First-principles data

According to r2SCAN+rVV10, Cs2Sn2O3 [I4/mmm] (gap: G0W0, wavelength: 589, thickness: 500) has a calculated Kane parameter E_p for the transition across the lowest direct bandgap of 4.08 eV. According to r2SCAN+rVV10, K2P2S6 [Immm] has a calculated Kane parameter E_p for the transition across the lowest direct bandgap of 0.00 eV.